Calculated properties

At the DD-RSH-CAM level, Y on Si's site in alpha-Si3N4 in P31c (on the 6c site with 4 N neighbours at a mean 1.74 Å) (remark: an unsure finite-size correction; the carriers may be the host's own; a charge may not be stable; this method missed its lab check) shows a (5-/3-) transition level above the valence band of 6.87 eV and a (5-/3-) transition level below the conduction band of 0.40 eV.
According to r²SCAN, indium on the hafnium site near the interface of a-HfO2 on a-InGaZn4O7 (site in the amorphous HfO2 film, 2.0 Å off interface 2, CN = 8 (O)) (remark: one site in one model; one charge is only metastable; the glass itself may hold the carrier; includes a wider rearrangement of the stack; involves a charge at which the stack's own anions bond to each other; not converged with the cell's size; the same calculation in HSE06 missed its lab check) has an E(+1/0) − EV, with EV of amorphous InGaZn4O7 of -0.11 eV.
At the RPBE level, a single Co atom adsorbed on a pseudomorphic Ir bilayer on Ru(0001) (remark: the same calculation in r2SCAN+rVV10 missed its lab check on metal adatoms; the added element's arrangement is assumed) shows an adsorption energy relative to the free atom (negative = bound) of -3.668 eV.
At the DD-PBE0 on HSE06 geometries level, C on N's site next to Hf on Al's site in wurtzite AlN in P63mc (charge +1, spin 1/2, about C3v symmetry) shows a net unpaired spin on all aluminum atoms combined of 0.03 electrons, a net unpaired spin on all carbon atoms combined of 0.65 electrons, a net unpaired spin on all hafnium atoms combined of 0.13 electrons and a net unpaired spin on all nitrogen atoms combined of 0.19 electrons.
According to ωB97M-V//ωB97X-D3(BJ), gaseous As(NEt2)2(OH) (name: bis(diethylamino)(hydroxy)arsine) (remark: not checked against measurements; the ion is at best metastable) has an electron affinity (adiabatic) of -0.60 eV and a vertical detachment energy of the anion of 1.47 eV.
At the ωB97M-V//r²SCAN+rVV10 level, the ligand transfer F* + Sn(CH3)4 → CH3* + SnF(CH3)3, which hands CH3 to a top Li atom (originally bonded to 5 F) on LiF(100) facet (1.18 nm² surface cell) (remark: not checked against measurements) shows an adsorption energy E_ads prior to reaction, with negative values for exothermic adsorption of -0.36 eV, a net reaction energy including product desorption, relative to the separated reactants of 2.48 eV, an energy of reaction from the isolated reactants to the adsorbed products, without desorption of 2.00 eV and an E_des of the gaseous product of 0.48 eV.
At the PBEsol on rescaled RPBE geometries level, an I interstitial (I_i) in cubic nickel in Fm-3m (ferromagnetic, other low-energy site, I kicks out a host Ni atom and occupies its site, I coordinated by 13 Ni, host Ni displaced off lattice sites, 0.00 Å from the nearest ideal Ni site) (remark: not checked against measurements; the lowest interstitial has a host atom off its site, which may take a high barrier to reach; the small cell strains the interstitial, raising its energy) shows a site energy relative to the RPBE minimum, which has I neighbouring 12 Ni and displaced host Ni, without zero-point correction of 0.05 eV.
At the r²SCAN+rVV10 level, Sn at the Se position (SnSe) in orthorhombic germanium selenide shows an unpaired electron count at charge +4 of 0.0 and an unpaired electron count at charge +2 of 0.0.
According to r²SCAN with HSE06 band edges, Na on Bi's site in Aurivillius-phase SrBi2Ta2O9 in Cmc21 (with the pure elements as reservoirs) (remark: not checked against measurements) has a formation energy ΔEf with the Fermi level at the center of the bandgap of 0.34 eV and an equilibrium charge state for a mid-gap Fermi level of -2 e.
According to harmonic transition-state theory on r²SCAN+rVV10//rev-vdW-DF2, the reaction Al(N(CH3)2)3* + ZrCpCl3* → Al(N(CH3)2)3Cl* + ZrCpCl2* on Al-terminated D023-ZrAl3(110) (remark: the same calculation in rev-vdW-DF2 missed its lab check on barriers) has a 200 °C forward rate constant per site at unit coverages, log10(k/s⁻¹) of -0.6, a 300 °C forward rate constant per site at unit coverages, log10(k/s⁻¹) of 1.6, a 400 °C forward rate constant per site at unit coverages, log10(k/s⁻¹) of 3.2 and a log10 of the reverse rate constant in s⁻¹ at 300 °C, per site at unit coverages of 1.9.
According to HSE06, V_O + H near the SiO2/GaN(1-100) interface (distance from interface 1 into the amorphous SiO2: 0.7 Å) (remark: one site in one model; a metastable level; the passivant doesn't stay bonded at the defect; its depth differs with its charge; this method missed its lab check) has a +3/+2 trap level above the GaN valence band edge of 1.03 eV.
According to one-shot HSE06 on r²SCAN+rVV10 orbitals and geometries, a free-standing ZrO2 slab (parent phase: monoclinic P21/c, orientation: (-111), cation layers: 6) (no surface passivation, Zn incorporated on Zr sites of the second cation layer from the top, 1 per 44 Å² cell along with 1 oxygen vacancy) (remark: not checked against measurements) has a Zn solution energy with wurtzite ZnO as source and monoclinic ZrO2 as sink of 1.601 eV per Zn.
According to r²SCAN, a defect pair of N at the O position and Ti at the Hf position (NO–TiHf) in HZO in Pc (ordered alloy, lowest-energy configuration for each charge state) (remark: not checked against measurements) has a lowest principal elastic dipole moment at charge +3 and EF = Ev (positive sign: defect expands the lattice) of -3.5 eV, an elastic dipole tensor, middle principal component, q = +3, EF at VBM, positive if the defect expands the lattice of 0.7 eV and a highest principal component of the elastic dipole tensor, P_max (charge state +3, Fermi level at the valence band maximum, positive for expansion of the host) of 8.7 eV.
According to r²SCAN+rVV10//rev-vdW-DF2, SiH3* on Pt(111) (remark: the same calculation in rev-vdW-DF2 missed its lab check) has an E_f (vs. SiH4(g), H2(g)) of -1.43 eV.
According to r²SCAN ΔSCF on HSE06 geometries, an N atom (bonded to 3 Ga at 1.83 to 1.84 Å; 2.1 Å from the defect's centre; 4.2 Å into the GaN from the interface at the Ga face (0001) of GaN) at a Ga vacancy (charge -3; 3.4 Å into the GaN from the interface at the Ga face (0001) of GaN) in a stack of Al2O3 on GaN(0001) (remark: atoms' shifts narrowly missed their lab check; one small model of the interface; the glass has partly ordered; includes a wider rearrangement of the stack) has a N 1s core-level shift relative to the mean binding energy inside defect-free GaN of -2.42 eV.
According to r²SCAN+rVV10, the reaction P-O + CH3OH → P-OCH3 + H-O of one molecule with one P-O bond in BPSG with an atomic ratio B:P:Si = 3:2:14 (modeled as Si28B6P4O75) (at one 1.58 Å bond picked for a low transition state, with the attacked P bonded to 4 O, and the leaving O to 1 P and 1 Si at an angle of 137° to the bond, before the molecule comes) (remark: the glass is a bond-switching model) has a q_Bader(attacked P) of 3.76 e and a QTAIM charge of the leaving O atom of -1.59 e.
According to r²SCAN, a V_As defect in the vicinity of the interface between Al2O3 and the Ga-terminated (001) surface of GaAs (4.7 Å into the GaAs from interface 1, the upper cation-terminated (001) face of GaAs against Al2O3, at a site bonded to 4 Ga, Fermi level at the VBM of GaAs, against grey As) (remark: one site in one model; the defect moves or rebonds away from this site; not checked against measurements) has a defect formation energy in charge state -2 of 4.89 eV and a defect formation energy in charge state -3 of 5.49 eV.
According to rev-vdW-DF2, the band of the symmetric C-H stretch of CH3 bonded to Si (3 modes per cell) at the reacting site after the step O-H* + SiMe3(NMe2) → O-SiMe3* + HNMe2 on GaAs(110), with one OH on each top Ga and one H on each top As (1.4 nm² cell) (remark: the product may have lower forms) has an intensity-weighted ⟨ν̃_harm⟩ of 2918 cm⁻¹.
At the RPBE//r²SCAN+rVV10 level, the reaction O-Ni(iPr-amd)* + H2O + H2O → O-Ni(OH)* + HiPr-amd + H2O (co-reactant's ligand exchange; following O-H* + Ni(iPr-amd)2 → O-Ni(iPr-amd)* + HiPr-amd; the grafted Ni is bonded to one O and one OH of the surface; iPr-amd = N,N'-diisopropylacetamidinato) on α-cristobalite SiO2(101) with 4.9 single silanols per nm² (1.63 nm² cell) (remark: r2SCAN+rVV10 missed its lab check on barriers; a higher saddle may lie on the way; a spin crossing wasn't calculated; the reference surface isn't in its lowest form; the reference surface relaxed to a lower form) shows a barrier height referenced to the adsorbed state of 0.53 eV, a transition-state energy relative to the separated reactants of -0.40 eV, a ΔE‡_rev (adsorbed products) of 0.38 eV and an overall kinetic barrier for reaction and desorption (largest cumulative climb between any state and a later one) of 0.71 eV.
At the ωB97X-D3(BJ) level, the activated complex through which Ti(CH3)Cl3 and SiH(CH3)3 exchange ligands in the gas phase to form TiH(CH3)Cl2 and SiCl(CH3)3 (on the S = 0 spin surface) shows an unsigned imaginary frequency νi of 157 cm⁻¹, an internuclear distance R(Ti–Si) of the additional bond between the two reactant fragments of 3.06 Å, a MBO(Ti–Si) for the additional bond between reactants 1 and 2 of 0.22 and a Hirshfeld partial charge summed over the first reactant's atoms of -0.11 e.
At the harmonic transition-state theory on RPBE//rev-vdW-DF2 level, the Br-transfer step from adsorbed SiH3Br to the Mo(110) surface, SiH3Br* → SiH3* + Br* (remark: the path may rise further; it probably has a faster way to split; only an estimate, as no saddle converged) shows a log10(k1/s⁻¹), forward step, T = 200 °C of 10.2 and a log10 of the reverse rate constant in s⁻¹ at 300 °C, per site at unit coverages of 2.3.
At the r²SCAN on HSE06 geometries level, W on a lattice site (WC) in cubic diamond (carbon) (charge -1, spin 1/2, about D2d symmetry, nucleus: C with 4 C at 1.50 to 1.56 Å, 2.6 Å from the atom with the most spin, mean of 8 alike) (remark: in a test radical the isotropic part was over 25% off the all-electron value) shows a ¹³C isotropic hyperfine parameter a_iso of 11.4 MHz and a dipolar ¹³C hyperfine coupling constant T (A∥ = a_iso + 2T) of 1.35 MHz.
According to r²SCAN+rVV10, the band of the bend of SiH bonded to three Si (2 modes per cell) at the reacting site after the step H2O(g) → OH* + H* (at the two atoms of one dimer (bare Si and bare Si)) on pristine Si(001)(2×1) (cell area 2.4 nm²) (remark: not checked against measurements; the product may have lower forms) has an infrared intensity per cell for polarization perpendicular to the surface of 0.6 km/mol.
According to CCSD(T)//ωB97X-D3(BJ), the gas-phase dissociative electron attachment e⁻ + GeMe3(NHMe) → GeMe3⁻ + NHMe (remark: not checked against measurements) has a 0 K thermochemical threshold energy of 2.32 eV.
According to ωB97M-V//ωB97X-D3(BJ), the gas-phase ligand exchange Ga(C2H5)3 + GeH4 → GaH(C2H5)2 + GeH3CH2CH3 has an Eckart tunneling correction factor for the highest transition state at 100 °C of 1.1, an Eckart tunneling correction factor for the highest transition state at 200 °C of 1.1, an Eckart tunneling correction factor for the highest transition state at 300 °C of 1 and an Eckart tunneling correction factor for the highest transition state at 400 °C of 1.
At the r²SCAN+rVV10//rev-vdW-DF2 level, SiF2* → SiF* + F* on Si-terminated ZrSi2(021) (c < a < b) (remark: the same calculation in rev-vdW-DF2 missed its lab check; the barrier may be too low, as DFT didn't follow the whole path) shows an Ea from the adsorbed reactant of 0.79 eV and a transition-state energy relative to the gas-phase reactant of -1.78 eV.
According to HSE06, Os at the Ga position (OsGa) in wurtzite gallium nitride in P63mc (charge +2, spin 1/2, about Cs symmetry, nucleus: N with 1 Os at 1.88 Å and 3 Ga at 2.02 to 2.06 Å, 1.88 Å from the atom with the most spin, mean of 2 alike) has an isotropic part of the nitrogen-14 hyperfine tensor of 0.05 MHz, a nitrogen-14 anisotropic hyperfine parameter (A∥ − a)/2 of 4.23 MHz, a ¹⁴N nuclear quadrupole coupling constant of 0.85 MHz, a quadrupole asymmetry parameter of 0.76, a spin density integrated over the atom's Voronoi cell of 0.070 electrons and a Ns↑ − Ns↓ in the atom's PAW sphere of 0.001 electrons.
According to RPBE//rev-vdW-DF2, the dissociation of adsorbed Al(CH3)3 into adsorbed Al(CH3)2 and CH3 on Al-terminated Al3Ta(110) with 8.6 preadsorbed Cl atoms per nm² (surface cell area 1.4 nm²) (remark: the layer has a lower arrangement that the search missed; the surface itself rearranges; counts from the reactant's rearranged layer; the top may be too high, as its layer is in a higher form than the reactant's; may include a further rebuilding of the surface; any barrier to entering the layer is left out; only an estimate, as no saddle converged) has a transition-state energy relative to the gas-phase reactant of 1.27 eV.
At the r²SCAN with HSE06 band edges level, Pt on La's site in rhombohedral LaAlO3 in R-3c (remark: spin-orbit coupling matters here, and is left out; less sure for a partly filled d or f shell; r2SCAN misplaces the host's 4f levels; the host's gap may be too narrow) shows a (2-/-) double acceptor level above the valence band of 3.27 eV, a (2-/-) double acceptor level below the conduction band of 2.04 eV, a (3-/2-) triple acceptor level above the valence band of 4.12 eV and a (3-/2-) triple acceptor level below the conduction band of 1.20 eV.
At the RPBE//rev-vdW-DF2 level, the reaction CH2CHCH2* → CH2CHCH* + H* on Ni-terminated δ-Ni2Si(100) (axes b < a < c) precovered with 11.5 Si per nm² (1.05 nm² cell) (remark: the surface itself rearranges; the barrier may be too high, as the path starts above the reactants' lowest state) shows an Ea from the adsorbed reactant of 1.43 eV.
According to r²SCAN molecular dynamics, the recoil ejection of O from the surface of fluorinated (0001) surface of α-Al2O3 with 15.3 bridging F per nm² (PKA: O, 4 O-Al bonds to the surface, depth 2.07 Å below the highest atom, polar angle 25° from the outward normal, random unblocked azimuth, 1.37 nm² cell, 0 K) (remark: not checked against measurements) has an estimated final outward KE of ejected O following a recoil of 20.51 eV of 0.53 eV.
At the harmonic transition-state theory on RPBE//rev-vdW-DF2 level, the reaction Ir(MeCp)(cod)* → Ir(cyclo[C(CH2)CHCHCHCH])(cod)* + H* on Ir(211) precovered with 1.1 (MeCp) per nm² (1.82 nm² cell, cod: 1,5-cyclooctadiene) (remark: may be too fast, as any rise to the separated fragments isn't counted) shows a log10 of the reactive sticking coefficient at 300 °C, neglecting site blocking by the layer of -9.5.